| Crystal | Case | Method | Remark | Result |
|---|---|---|---|---|
| amorphous mixed oxide of indium, gallium and zinc in the atomic proportions 1:3:6 | O atom (bonded to 4 Zn at 1.94 to 2.02 Å), pristine structure from quench run 7 | r2SCAN meta-GGA | such values missed their lab check; a learned potential made the glass | ¹⁷O NMR quadrupolar coupling parameter C_Q 2.31 MHz; asymmetry parameter η of the electric field gradient tensor 0.59 |
| hydroxylated monoclinic HfO₂ (001) facet with 7.6 μ-OH groups per nm² | surface Hf atom (bonded to 6 O, and to O of the adsorbate; 1.1 Å below the adsorbate-free surface's top heavy atom) beside intact adsorbed iPrOH, 0.95 nm⁻² coverage | PBEsol ΔSCF on r²SCAN+rVV10 geometries | its lab check passed, but had no case like this; less sure for a transition metal in a compound | Hf 4f7/2 CLS relative to the substrate component 0.05 eV |
| amorphous Al₂O₃ with 7.2×10¹⁴ OH/cm² | reaction O-H* + ZnEt2 → O-ZnEt* + C2H6 (first ligand exchange), 1.11 nm² simulation cell | transition-state theory on ωB97M-V//r²SCAN+rVV10 | r2SCAN+rVV10 missed its lab check on barriers; one patch of a glass that a learned potential made | log10(k/s⁻¹) from the adsorbed state at 100 °C 6.2; log10(k/s⁻¹) from the adsorbed state at 200 °C 7.5; log10(k/s⁻¹) from the adsorbed state at 300 °C 8.3; log10(k/s⁻¹) from the adsorbed state at 400 °C 8.9 |
| amorphous gallium-zinc oxide (5:1 Ga:Zn) | O atom (neighbours Ga at 1.77 Å (which has 4 O), Ga at 1.79 Å (4 O); 2.09 Å from the defect) at an O vacancy (charge +2; the missing O was bonded to 3 Ga; nearest metals Ga at 1.6 Å, Ga at 2.2 Å, Ga at 2.6 Å, Ga at 3.3 Å and Ga at 3.4 Å) | r2SCAN meta-GGA | such values missed their lab check; a learned potential made the glass; includes a lasting rearrangement of the glass | ¹⁷O NMR quadrupolar coupling parameter C_Q -5.20 MHz; asymmetry parameter η of the electric field gradient tensor 0.76 |